Simulation summary

Q: What does WC give for Cu2O (space group Pn-3m) (at 10 GPa)?
A: The calculated smallest valence-to-conduction band gap at the same k-point is 0.692 eV.
In the lab, Cu2O (cuprite, Pn-3m) at ambient pressure shows a band gap of 2.2 eV.

Q: What does DFT-LDA give for hexagonal LaAuGe (space group #186) (ε_biax = -0.75% in the (0001) plane) (remark: doubtful)?
A: The density of states N(E) averaged over approximately E_F ± 0.2 eV is 0.207 states/eV per atom.

Task: estimate the DFT (r2SCAN) result for tetragonal YPS4 (space group #82).
Answer: reciprocal of the direction-averaged inverse hole effective mass 0.591 m_e

Q: What does DFT (PBEsol) give for trigonal PbTa2O6 (space group #162)?
A: The C33 is 98.37 GPa, the C44 is 38.56 GPa, the Poisson's ratio (Voigt–Reuss–Hill average) is 0.310, the aggregate compressional wave velocity V_P is 4.393 km s⁻¹, the transverse sound velocity v_t of the polycrystalline aggregate is 2.305 km s⁻¹ and the Debye temperature from elastic wave velocities is 315.5 K.